Compound & Space group & Method & Result \\
\hline
CoFe(PO$_4$)F & #9 & r2SCAN+U shifted to the HSE06 gap & refractive index n at 11° from [100] (λ = 589 nm) 1.72; refractive index at 589 nm for light polarized along b 1.73; 589 nm refractive index for polarization 18° off the c-axis 1.74 \\
PtCu$_4$Au & #47 & r²SCAN & electronic density of states at the Fermi level N(E$_F$) 0.29 per eV per atom \\
Ag3VSe4 & Pmn21 & r2SCAN+rVV10 & electron effective mass along [001] 1.5 m_e; m$_e$* along b 2.8 m_e; m$_e$* along a 3.5 m_e \\
Mg4NiAg3 & P4/mmm & r²SCAN & ε$_2$ at 0.5 eV excluding the intraband (Drude) term 61; ε$_2$ at 0.75 eV excluding the intraband (Drude) term 27; ε$_2$ at 1 eV excluding the intraband (Drude) term 13; ε$_2$ at 1.25 eV excluding the intraband (Drude) term 9.7; ε$_2$ at 1.5 eV excluding the intraband (Drude) term 11; ε$_2$ at 2 eV excluding the intraband (Drude) term 16 \\